r²SCAN+rVV10 predicts that the reaction N-H* + Ru(EtCp)2 → N-Ru(EtCp)* + EtCpH (Ru(EtCp)2 = bis(ethylcyclopentadienyl)ruthenium) on amorphous Si3N4 with F and NH surface densities of 4.3 and 4.3 nm⁻², respectively (1.16 nm² cell) (remark: one patch of a glass that a learned potential made; the slab has a lower form) has a ZPE correction to the transition-state energy, relative to the separated reactants of -0.15 eV.

r²SCAN+rVV10 predicts that the reaction F* + Hf(NEtMe)4 → NEtMe* + HfF(NEtMe)3 (Hf(NEtMe)4 = tetrakis(ethylmethylamido)hafnium) on TiN(111), with a full layer of F in the places of the next N (0.93 nm² cell) (remark: a structure isn't fully relaxed; crowded by its periodic images) has a ZPE correction to the transition-state energy, relative to the separated reactants of 0.11 eV.

r²SCAN+rVV10 predicts that the reaction Ru(acac)(CO)2* + H2 → RuH(CO)2* + Hacac on amorphous Ta2O5 with 4.7 OH per nm², carrying the product of O-H* + Ru(acac)2(CO)2 → O-Ru(acac)(CO)2* + Hacac (1.27 nm² cell) (remark: one patch of a glass that a learned potential made; the precursor's own reaction is doubtful; the reference surface relaxed to a lower form; the slab has a lower form) has a ZPE correction to the transition-state energy, relative to the separated reactants of 0.08 eV.

r²SCAN+rVV10 gives the reaction Ru(dmpd)* + H2 → RuH* + Hdmpd on amorphous WO3 with 4.1 OH per nm² (a model of tungsten's native oxide), carrying the product of O-H* + Ru(dmpd)2 → O-Ru(dmpd)* + Hdmpd (1.46 nm² cell) (remark: one patch of a glass that a learned potential made; the precursor's own reaction is doubtful) a ZPE correction to the transition-state energy, relative to the separated reactants of 0.14 eV.

r²SCAN+rVV10 predicts that the reaction C2H5O* + H2O → EtOH + OH* at a full inhibitor layer of ethanol (bound by EtOH + OH* → C2H5O* + H2O; 4.5 per nm²) on hydroxylated monoclinic ZrO2(-111), with 4.5 bridging OH per nm² (1.33 nm² cell) has a ZPE correction to the transition-state energy, relative to the separated reactants of 0.02 eV.